| compound | space group | case | method | remark | result |
|---|---|---|---|---|---|
| tetragonal (P42/nmc) HfO2 with Gd on 3.12% of the cation sites and Nb on 3.12% of the cation sites | - | stress-free, one quasi-random Hf30GdNbO64 cell | DFT (LDA) | the same calculation in r2SCAN+rVV10 missed its lab check | total energy relative to the ferroelectric orthorhombic phase (Pca21) 56.9 meV per formula unit |
| YIrSi | Pnma | r2SCAN structure, axes b < a < c | DFT-HSE06 | - | Fermi velocity averaged over the Fermi surface 3.85 ×10⁵ m/s |